Calculated properties

According to ωB97M(2)//PBE0-D3(BJ), the gas-phase reaction CrF3 → CrF2 + F has a bond dissociation enthalpy (BDE) at 298 K of 455.6 kJ/mol.